Computed values

rVV10 predicts that Y incorporated on the Ta sublattice in TaSn3SSe7 in P3m1, No. 156 (substitution level 1/4) has a density of states N(E) averaged over approximately EF ± 0.4 eV of 0.201 states/eV per atom. r2SCAN gives Rh4Ni in I4/m a density of states N(E) averaged over approximately EF ± 0.4 eV of 1.472 states/eV per atom. r2SCAN gives neutral interstitial N in MgIn5Se8 (magnesium indium selenide) in I-4m2, No. 119 (28 atoms/cell) a density of states N(E) averaged over approximately EF ± 0.4 eV of 0.135 states/eV per atom. HISS gives the U-Al compound UAl3 in Pm-3m, No. 221 a density of states N(E) averaged over approximately EF ± 0.4 eV of 0.298 states/eV per atom and a maximum atom-resolved spin moment of 2.460 μ_B.